Q: What does HSE06 hybrid DFT give for PtFe5 (space group #2)?
A: The atomic volume is 13 A^3/atom.

Q: What does HSE06 hybrid DFT give for the RbBaBr3 (100) surface (space group #59) (9.8 Å thick film)?
A: The ionization potential (IP) is 6.8 eV.

Task: estimate the rSCAN result for the neutral Cr vacancy in HfWCr4 (space group #216) (vs. pure elements, 24 atoms/cell) (remark: doubtful: it includes the strain energy of another functional's geometry).
Answer: ΔE_f 2.6 eV

Task: estimate the r2SCAN meta-GGA result for ThPbI6 (space group P-31c).
Answer: length of lattice vector a 7.746 Å, unit-cell parameter c 14.27 Å, D_calc 5.376 g/cm3, mean distance to the closest neighbouring atom 3.101 Å and average bond length from I to its 2 closest atoms 3.162 Å

Task: estimate the r2SCAN meta-GGA result for the RuIn3 (100) surface (space group #136) (17.5 Å thick film).
Answer: E_vac − E_F 4.1 eV

Q: What does r²SCAN+SOC give for BaAg2BiP (space group #129)?
A: The density of states within about 0.4 eV of the Fermi energy is 0.240 states/eV per atom.

Task: estimate the r2SCAN meta-GGA result for Sr6Sn2O (space group #164).
Answer: bulk modulus B_0 32 GPa

Task: estimate the r2SCAN meta-GGA result for a neutral Nb-on-Te antisite defect in Rb3NbSe3Te (space group #160) (32-atom host supercell).
Answer: total magnetic moment per cell 5 Bohr magnetons and maximum atom-resolved spin moment 2.778 Bohr magnetons